Compound	Space group	System	Functional	Remark	Result
Ga2SSe	-	nanosheet, under an in-plane biaxial strain of +2%	PBE+SOC	-	E_vac − E_CBM 4.3 eV
TiTa8AlC6	P-6m2	-3% uniaxial strain along [11-20], other dimensions held	DFT (PBE)	-	uniaxial tensile stress (negative in compression) -14.02 GPa
GeO4Ti	P21/c, no. 14	[100] axis strained uniaxially by -3%	DFT (PBEsol)	-	minimum optical phonon frequency ω_min at the Γ point (imaginary modes negative) 59.67 cm-1; average ε∞ 6.196; zero-frequency electronic refractive index (directional average) 2.489
O6SnSr2Ta	P4/mmm, no. 123	-	DFT (PBE)	-	volume per atom 14 Å3/atom
C8HfSi7	P3m1, no. 156	-	DFT (LDA)	-	volume per atom 11 Å3/atom
Al3Rh	Pm-3m, no. 221	-	DFT (r2SCAN)	without LO-TO splitting	top zone-centre optical mode 376 cm-1
Mn3OSn	P-4m2, no. 115	-	PBE+U	-	DOS near EF (about ±0.4 eV) 0.212 states/eV per atom; maximum site-projected spin moment 4.305 μB
H3KMn	Pm-3m, no. 221	in the unit cell of RbMnH3	DFT (PBEsol)	-	bulk modulus K 34 GPa